Crystal, Symmetry, System, Functional, Result, experiment
CoFeSi, P3̄m1, -, PET-OMat-S (machine-learned potential), elastic constant C44 70.74 GPa, -
NiPtFe₂, I4/mmm, -, EAM (force field), elastic constant C44 88.74 GPa; Poisson's ratio (Hill average) 0.380; longitudinal speed of sound in a polycrystal 4.260 km/s; transverse speed of sound in a polycrystal 1.873 km/s; elastic Debye temperature 276.7 K, -
Co₃Mn₃Si₂, P4̄m2, -, PET-OMat-S (machine-learned potential), elastic constant C44 111.2 GPa, -
GaInS₃, P6₃/mmc, -, PET-OMAD-S (machine-learned potential), elastic constant C44 38.03 GPa; Poisson's ratio (Hill average) 0.352; longitudinal speed of sound in a polycrystal 4.965 km/s; transverse speed of sound in a polycrystal 2.372 km/s; elastic Debye temperature 288.2 K, -
AlRu₃, Fm3̄m, at the lattice parameters of Cu₃Al, DFT-LDA, elastic constant C44 165.6 GPa; Poisson's ratio (Hill average) 0.435, -
SnMg₄N₄, P4̄3m, -, GGA-PBEsol, elastic constant C44 77.39 GPa; Poisson's ratio (Hill average) 0.226; longitudinal speed of sound in a polycrystal 7.628 km/s; transverse speed of sound in a polycrystal 4.540 km/s; elastic Debye temperature 635.1 K, -
Cd2ZnSTe2, P3m1, -, GGA-PBE, elastic constant C44 13.46 GPa; Poisson's ratio (Hill average) 0.373; longitudinal speed of sound in a polycrystal 3.240 km/s; transverse speed of sound in a polycrystal 1.460 km/s; elastic Debye temperature 156.6 K, -
AlTiC₂, P4/mmm, -, PET-OMAD-S (machine-learned potential), elastic constant C44 45.47 GPa; Poisson's ratio (Hill average) 0.353; longitudinal speed of sound in a polycrystal 9.362 km/s; transverse speed of sound in a polycrystal 4.462 km/s; elastic Debye temperature 697.5 K, -
zinc-blende copper(I) chloride, F4̄3m, -, GFN1-xTB (tight binding), elastic constant C44 18.20 GPa; Poisson's ratio (Hill average) 0.401; longitudinal speed of sound in a polycrystal 4.412 km/s; transverse speed of sound in a polycrystal 1.794 km/s; elastic Debye temperature 219.5 K, "C44 = 13.6 GPa (nantokite), Poisson's ratio = 0.396 (zincblende, Hill average from single-crystal stiffnesses, ultrasonic pulse), longitudinal speed of sound = 3.512 km/s (zincblende, Hill average from single-crystal stiffnesses, ultrasonic pulse), transverse speed of sound = 1.456 km/s (zincblende, Hill average from single-crystal stiffnesses, ultrasonic pulse), Debye temperature = 240 K (sphalerite, 300 K)"
In (indium), I4/mmm, -, r²SCAN, elastic constant C44 8.27 GPa, C44 = 6.5 GPa (single crystal)
ordered HgS₀.₅Te₀.₅, P3m1, at the lattice parameters of Cd₂STe, PET-MAD-S 1.6+D3(BJ) (machine-learned potential), elastic constant C44 10.51 GPa; Poisson's ratio (Hill average) 0.386; longitudinal speed of sound in a polycrystal 2.972 km/s; transverse speed of sound in a polycrystal 1.278 km/s; elastic Debye temperature 139.2 K, -
In₂Ni₉Nb, P4/mmm, -, PET-OMat-S (machine-learned potential), elastic constant C44 99.36 GPa; Poisson's ratio (Hill average) 0.305; longitudinal speed of sound in a polycrystal 5.449 km/s; transverse speed of sound in a polycrystal 2.886 km/s; elastic Debye temperature 411.0 K, -